A C–H defect pair (C_O–Hᵢ) in monoclinic ZrO₂ (charge +1, on the O site with 3 Zr at 2.05 to 2.16 Å, atom: O with 1 C at 1.50 Å and 3 Zr at 2.18 to 2.23 Å, 1.5 Å from the defect) was studied in r2SCAN ΔSCF (remark: such values missed their lab check), where its ΔE_B(O 1s) relative to the same site in the perfect lattice equals 1.90 eV, its O 1s core-level binding energy shift relative to the average over O sites in the perfect crystal equals 1.67 eV, its O 1s initial-state CLS vs. the equivalent site in defect-free bulk equals 1.78 eV and its final-state relaxation contribution to the O 1s BE shift from the perfect-lattice value at the same site equals 0.12 eV. An O atom (neighbours Ga at 1.91 Å (which has 4 O), Zn at 1.92 Å (4 O), Zn at 1.97 Å (3 O), Zn at 2.06 Å (3 O); 2.77 Å from the defect) at an O vacancy (charge 0; the missing O was bonded to 4 Zn; nearest metals Zn at 1.6 Å, Zn at 1.7 Å, Zn at 1.7 Å, Zn at 1.9 Å and Zn at 3.7 Å) in a-Ga-Zn-O (cation ratio Ga:Zn = 1:5) was studied in r2SCAN ΔSCF (remark: not checked against measurements; a learned potential made the glass), where its ΔBE(O 1s) relative to the O mean in the defect-free film equals 0.34 eV. Within HSE06 ΔSCF on r2SCAN+rVV10 geometries, an O atom (in C4H11HfO3; bonded to C and Hf; one of 2 alike) of the adsorbed product of the step O-Hf(OEt)3* + H2O → O-Hf(OH)(OEt)2* + EtOH (earlier: Hf(OEt)4 monomer binds at O-H and loses OEt as EtOH) on α-cristobalite SiO₂(101) surface with 4.9 single silanol groups per nm² (coverage 0.61 per nm²) (remark: not checked against measurements; the product may have lower forms) is found to have a core-level O 1s binding-energy shift (relative to O bonded to C and Hf in gaseous Hf(OEt)4) of 0.45 eV. Within r2SCAN ΔSCF, an O atom (neighbours Ga at 1.85 Å (which has 4 O), Zn at 2.00 Å (4 O), Zn at 2.03 Å (3 O), In at 2.32 Å (5 O); 2.37 Å from the defect) at an O vacancy holding one H (charge -1; as H on metal; the missing O was bonded to 2 Ga and 2 Zn; nearest metals Ga at 1.8 Å, Ga at 2.2 Å, Zn at 2.4 Å, Zn at 2.6 Å and Zn at 2.9 Å) in amorphous multicomponent oxide with In, Ga and Zn cations in a mole ratio of 1:3:6 (remark: not checked against measurements; a learned potential made the glass; metals trap two of the electrons, and in HSE06 such forms are almost never as stable as charge +1; without the cell's charged background, about 0.2 eV higher per unit of positive charge) is found to have a ΔBE(O 1s) relative to the O mean in the defect-free film of -0.06 eV. An O atom (in C5H2F5O2; bonded to C, and to Ti of the surface; accepting an H bond from O) of reacted hexafluoroacetylacetone (enol) (split into C5H2F5O2 (on Ti) and F (on Ti)) on pristine TiN (100) facet (coverage 0.86 per nm²) was studied in RPBE ΔSCF on r2SCAN+rVV10 geometries (remark: not checked against measurements; other products may be lower), where its core-level O 1s binding-energy shift (relative to O bonded to C in gaseous Hhfac, after adding the adsorbate-free surface's work function) equals -4.17 eV. Within r2SCAN ΔSCF on r2SCAN+rVV10 geometries, an O atom (bonded to C, and to 2 Cu of the surface) of intact adsorbed HCHO on bare Cu(111) surface (coverage 1.14 per nm²) (remark: not checked against measurements) is found to have a BE(O 1s) + Φ(adsorbate-free surface) − BE(O 1s, O bonded to C in HCHO gas) of -4.24 eV, an O 1s BE shift, initial-state part (adsorbate-free surface WF added, reference: O bonded to C in gas-phase HCHO) of 0.88 eV and a core-hole screening part of the O 1s CLS relative to O bonded to C in an isolated HCHO molecule, with the pre-adsorption surface work function added to the binding energy of -5.12 eV. An O atom (bonded to 2 Si at 1.61 to 1.62 Å with an angle of 117°; 2.5 Å into the amorphous SiO2 from the interface) in a stack of o-HfO₂(100) on a-SiO₂ was studied in PBEsol ΔSCF on HSE06 geometries (remark: atoms' shifts narrowly missed their lab check; one small model of the interface; includes this model's interface dipole), where its O 1s binding energy shift with respect to the average peak position within the orthorhombic HfO₂ equals 1.50 eV, its initial-state part of the O 1s shift (relative to the mean line inside the orthorhombic HfO2) equals 0.05 eV and its final-state (screening) part of the O 1s shift (relative to the mean line inside the orthorhombic HfO2) equals 1.45 eV. Within LAK ΔSCF on r2SCAN geometries, an O atom (neighbours Ga at 1.86 Å (which has 5 O), Zn at 1.94 Å (4 O), In at 2.13 Å (5 O); 2.62 Å from the defect) at an O vacancy (charge 0; the missing O was bonded to 2 Ga and 1 Zn; nearest metals Zn at 1.6 Å, Ga at 1.8 Å, Ga at 1.8 Å, Zn at 3.2 Å and In at 3.4 Å) in a-InGaZnO₄ obtained at a quenching rate of 270 K ps⁻¹ (remark: not checked against measurements; a learned potential made the glass) is found to have a ΔBE(O 1s) relative to the O mean in the defect-free film of 0.05 eV. Within HSE06 ΔSCF on r2SCAN geometries, an O atom (neighbours Zn at 1.98 Å (which has 5 O), In at 2.02 Å (5 O), In at 2.15 Å (6 O); 3.02 Å from the defect) at an O vacancy (charge 0; the missing O was bonded to 2 In and 1 Ga; nearest metals Ga at 1.6 Å, In at 1.9 Å, In at 2.6 Å, Zn at 2.7 Å and Zn at 2.9 Å) in amorphous multicomponent oxide with In, Ga and Zn cations in a mole ratio of 2:1:1 (remark: not checked against measurements; a learned potential made the glass) is found to have a ΔBE(O 1s) relative to the O mean in the defect-free film of -0.43 eV. An interstitial Ni atom in alpha-Al₂O₃ (charge 0, atom: O with 4 Al at 1.82 to 2.08 Å and 1 Ni at 1.83 Å, 1.8 Å from the defect) was studied in HSE06 ΔSCF on r2SCAN geometries (remark: such values missed their lab check), where its O 1s core-level binding energy shift from the defect-free crystal equals 0.03 eV. Within r2SCAN ΔSCF, an O atom (of a hydroxyl; neighbours In at 2.20 Å (which has 5 O), In at 2.23 Å (6 O), Zn at 2.31 Å (3 O); H at 0.981 Å; 0.98 Å from the defect) at interstitial H (charge -1; as a hydroxyl; nearest metals Zn at 2.6 Å, In at 2.6 Å, In at 2.7 Å, Ga at 2.8 Å and Ga at 3.1 Å) in amorphous multicomponent oxide with In, Ga and Zn cations in a mole ratio of 4:2:3 (remark: a learned potential made the glass; it may ionize in a larger cell; metals trap two of the electrons, and in HSE06 such forms are almost never as stable as charge +1; without the cell's charged background, about 0.2 eV higher per unit of positive charge) is found to have a ΔBE(O 1s) relative to the O mean in the defect-free film of 1.41 eV. A F–vacancy defect pair (F_O–V_Ga) in beta-Ga₂O₃ (charge -2, on the Ga site with 4 O at 1.84 to 1.87 Å, the Ga site with 4 O at 1.84 to 1.87 Å, the Ga site with 4 O at 1.84 to 1.87 Å and the O site with 3 Ga at 1.84 to 1.94 Å, atom: O with 3 Ga at 1.89 to 1.94 Å, 2.0 Å from the defect) was studied in r2SCAN ΔSCF (remark: such values missed their lab check), where its ΔE_B(O 1s) relative to the same site in the perfect lattice equals -1.83 eV, its O 1s core-level binding energy shift relative to the average over O sites in the perfect crystal equals -1.73 eV, its O 1s initial-state CLS vs. the equivalent site in defect-free bulk equals -1.91 eV and its final-state relaxation contribution to the O 1s BE shift from the perfect-lattice value at the same site equals 0.08 eV.